{"formula": "Na2ThGeSe4", "sg": "P2/m", "xc": "r2SCAN+rVV10", "Ge quadrupolar coupling constant CQ (absolute value) [MHz]": 9.41, "highest-frequency Ge NQR line [MHz]": 1.57}
{"formula": "ordered Ta₀.₅Nb₀.₅W₃", "sg": "Cmmm", "xc": "r²SCAN", "formation energy [eV atom⁻¹]": -0.07}